We ran HSE on a Si_3≡C• defect near the interface of SiO2 on the polar faces of 4H-SiC (0.8 Å into the 4H-SiC from interface 2, the C face, (000-1), of 4H-SiC against SiO2, total charge 0, reaction: C-H + H2O → C-OH + H2) (remark: one path at one site in one model; an end point may not be fully relaxed; the path dips below its end; not checked against measurements) and found that its product-state energy referenced to the isolated neutral passivated defect and gaseous H2O is 3.47 eV.